DFT results

bilayer of PtSSe (S-Pt-Se from the bottom) in AbC AcB stacking, sites lettered from the bottom, anions in capitals
functional: HSE06-D3(BJ) on r²SCAN+rVV10 geometries
remark: not checked against measurements
ΔV (top vacuum − bottom vacuum): 1480.2 mV

NbAl3 [I4/mmm], D022 structure, under a constant hydrostatic pressure of 4 GPa, in tension along [100], other stresses relaxed, stress and strain counted from the hydrostatic state
functional: DFT (r2SCAN)
remark: past the first instability in r2SCAN
lateral strain normal to both the tensile axis and [010] at 15% elongation: 0.0 %
lateral strain normal to both the tensile axis and [010] at 16.2% elongation: 0.3 %
lateral strain normal to both the tensile axis and [010] at 17.5% elongation: 2.1 %

V_O defect in the interface region of a-Al<sub>2</sub>O<sub>3</sub> on a-SiO<sub>2</sub>, 5.2 Å into the amorphous Al2O3 from interface 1
functional: DFT (r2SCAN)
remark: one site in one model; a metastable level in HSE06; the glass itself may hold the carrier; includes a wider rearrangement of the stack; the carrier is trapped on other atoms nearby; a lower structure may be missing; the same calculation in HSE06 missed its lab check
(+2/+1) charge transition level above the VBM of amorphous Al<sub>2</sub>O<sub>3</sub>: 3.92 eV

zinc-blende GaAs [F-43m], interstitial B, charge -1, no free-carrier scattering, 1e20 defects/cm³
functional: HSE06 (partly with r²SCAN force constants) + T-matrix and Boltzmann transport
remark: the same calculation in r2SCAN missed its lab check on dopants that give free carriers; the defect's scattering is probably a little low; from a small supercell, whose images affect the defect strongly
LTC at 300 K with the defect modelled as massless and altering only the interatomic force constants: 16.6 W m⁻¹ K⁻¹

bilayer of HfSSe (S-Hf-Se from the bottom) on HfSSe (Se-Hf-S from the bottom) sliding from AcB CaB to AcB AbC stacking, sites lettered from the bottom, anions in capitals
functional: DFT-LDA
remark: not checked against measurements; the LDA lacks long-range dispersion
binding energy between the layers: 10.19 meV/Å²

bixbyite diindium trioxide, O<sub>i</sub>-Ti<sub>In</sub> pair, charge +1, C1 symmetry
functional: PBEsol at r²SCAN's lattice
d(O–O) at the defect: 1.453 Å

OH-terminated α-cristobalite SiO<sub>2</sub>(101) with 4.9 single Si-OH groups per nm², band of the Hf-O stretch of O bonded to Hf and Si (mixed with the Hf-O stretch of OH bonded to Hf; one mode per cell) at the reacting site after the step Hf-O-H* + SiH(NMe2)3 → Hf-O-SiH(NMe2)2* + HNMe2 (earlier: HfCl4 binds at O-H and loses Cl as HCl, then H2O replaces the grafted group's Cl with OH, releasing HCl (three times)), 1.6 nm² cell
functional: r²SCAN+rVV10
remark: the product may have lower forms; less sure, as it couples to atoms that were held
contribution of the assigned motion to the band: 62 %

Si-terminated IrSi(011) with one Ir atom 0.8 Å below the surface replaced by Zr, axes b < a < c
functional: RPBE on rescaled rev-vdW-DF2 geometries
remark: the same calculation in rev-vdW-DF2 missed its lab check on pure metals
formation energy of substitutional Zr on the Ir site (referenced to the elemental solids): 0.22 eV